Y6AgZn5 in Cmmm; DFT-r2SCAN; wavelength (dip in reflectance): 390 nm; reflectance (dip in reflectance): 44 %
SrPt4Tl in F-43m; DFT-r2SCAN; wavelength (dip in reflectance): 500 nm; reflectance (dip in reflectance): 54 %